At the PBEsol level, K substituting for Y (8-fold site) in Y5Ge3 in P63/mcm (1 in 20) shows a density of electronic states g(E) within roughly 0.4 eV on either side of the Fermi level of 0.580 states/eV per atom.

According to PBEsol, Ti2Fe2CoIrIn2 in P-4m2 has a density of electronic states g(E) within roughly 0.4 eV on either side of the Fermi level of 0.478 states/eV per atom and a mixing energy relative to TiFeIrIn and TiFeCoIn in the F-43m structure of 2.646 meV/atom.

According to HSE06, a neutral molybdenum-site vacancy (VMo) in Sc2MoCr in P4mm (supercell of 32 atoms) has a density of electronic states g(E) within roughly 0.4 eV on either side of the Fermi level of 0.626 states/eV per atom.

According to r²SCAN+SOC, a lead atom occupying a gallium lattice site (PbGa) in Rh2Ga2Ge in P-3m1 (site fraction 1/12) has a density of electronic states g(E) within roughly 0.4 eV on either side of the Fermi level of 0.442 states/eV per atom.

At the HSE06 level, a neutral Zr interstitial in HfZr3N2 in P-3m1 (36-atom cell) shows a density of electronic states g(E) within roughly 0.4 eV on either side of the Fermi level of 0.445 states/eV per atom.

According to PBEsol, a silver atom occupying an indium lattice site (AgIn) in CoPdAu2In in P3m1 (site fraction 1/6) has a density of electronic states g(E) within roughly 0.4 eV on either side of the Fermi level of 0.944 states/eV per atom, a spin polarization around the Fermi energy of 1.56 %, a net magnetic moment of the simulation cell (spin only) of 0.223 μB and a largest local spin magnetic moment μ_spin of 1.892 μB.

According to HSE06, Ti4C3Ge in P63/mmc has a density of electronic states g(E) within roughly 0.4 eV on either side of the Fermi level of 0.228 states/eV per atom.

According to HSE06, a tin atom occupying an antimony lattice site (SnSb) (site 1 of 3) in Ba2AgZn3Sb4 in P-4m2 (doped with 12.5% tin) (remark: doubtful) has a density of electronic states g(E) within roughly 0.4 eV on either side of the Fermi level of 0.205 states/eV per atom.

According to HSE12s, a ruthenium atom occupying an iron lattice site (RuFe) (site 2 of 2) in Mn3Fe4 in R3 (site fraction 1/20) has a density of electronic states g(E) within roughly 0.4 eV on either side of the Fermi level of 0.421 states/eV per atom, a spin polarization around the Fermi energy of -42.46 %, a net magnetic moment of the simulation cell (spin only) of 119.3 μB and a largest local spin magnetic moment μ_spin of 4.088 μB.

At the HISS level, a neutral Pt-on-Al antisite in Zr3PtCu2Al3 in P31m (27-atom cell) shows a density of electronic states g(E) within roughly 0.4 eV on either side of the Fermi level of 0.473 states/eV per atom.

According to r²SCAN-L, NaTi7Al4N4 in Aem2 (widely separated impurity pair) has a density of electronic states g(E) within roughly 0.4 eV on either side of the Fermi level of 0.413 states/eV per atom.

At the r2SCAN level, a boron atom occupying a carbon lattice site (BC) (site 2 of 2) in Ta4AuC3 in P63/mmc (doped with 5.56% boron) shows a density of electronic states g(E) within roughly 0.4 eV on either side of the Fermi level of 0.365 states/eV per atom.

At the r2SCAN level, substitutional manganese (MnRh) in Rh (site fraction 1/27) shows a density of electronic states g(E) within roughly 0.4 eV on either side of the Fermi level of 1.293 states/eV per atom, a spin polarization around the Fermi energy of 3.35 %, a net magnetic moment of the simulation cell (spin only) of 0.449 μB and a largest local spin magnetic moment μ_spin of 3.624 μB.

According to HSE06, S substituting for C (site 1 of 4) in Hf5ZrC4N2 in P3m1 (1 in 16) has a density of electronic states g(E) within roughly 0.4 eV on either side of the Fermi level of 0.161 states/eV per atom.

At the r²SCAN+rVV10 level, Sn substituting for Si (3-fold site) in ScRhNiSi3 in C2/m (1 in 24) shows a density of electronic states g(E) within roughly 0.4 eV on either side of the Fermi level of 0.349 states/eV per atom.

At the HSE06 level, a neutral niobium-site vacancy (VNb) (4-fold site) in Nb5Ga2Sb in I4/mcm (supercell of 32 atoms) shows a density of electronic states g(E) within roughly 0.4 eV on either side of the Fermi level of 0.351 states/eV per atom.

According to BLYP, a neutral Rh vacancy in V6RhCu in Pm-3 (32-atom cell) has a density of electronic states g(E) within roughly 0.4 eV on either side of the Fermi level of 1.240 states/eV per atom.

According to r²SCAN-L, a molybdenum atom occupying a titanium lattice site (MoTi) in ZrTi2Te6 in P-31m (site fraction 1/6) has a density of electronic states g(E) within roughly 0.4 eV on either side of the Fermi level of 0.527 states/eV per atom.

At the PBEsol level, a chlorine atom occupying a nitrogen lattice site (ClN) in Zr8C5N3 in R-3m (site fraction 1/6) shows a density of electronic states g(E) within roughly 0.4 eV on either side of the Fermi level of 0.270 states/eV per atom.

At the HSE12s level, TaWC in P-3m1 shows a density of electronic states g(E) within roughly 0.4 eV on either side of the Fermi level of 0.291 states/eV per atom.

According to r2SCAN, a neutral tungsten-site vacancy (VW) (next to 2 Mo, 4 Ta and 2 W) in Ta2W3Mo2 in C2/m (supercell of 28 atoms) has a density of electronic states g(E) within roughly 0.4 eV on either side of the Fermi level of 0.566 states/eV per atom.

According to optB88-vdW, an antimony atom occupying a niobium lattice site (SbNb) in rock-salt NbC (site fraction 1/16) has a density of electronic states g(E) within roughly 0.4 eV on either side of the Fermi level of 0.354 states/eV per atom.

According to r²SCAN+SOC, a neutral silicon-site vacancy (VSi) in YCuSi in P-6m2 (supercell of 36 atoms) has a density of electronic states g(E) within roughly 0.4 eV on either side of the Fermi level of 0.536 states/eV per atom.

According to HSE03, a silver atom occupying a gold lattice site (AgAu) in YAuSi in P31m (site fraction 1/9) has a density of electronic states g(E) within roughly 0.4 eV on either side of the Fermi level of 0.152 states/eV per atom.